Computed values

Q: What does HSE06 give for La2TiVO6 (C2/m)?
A: The largest atomic moment is 2.06 μB, the magnetisation is 0.00 T and the lead of parallel spins over the best other order is -32 meV per magnetic atom.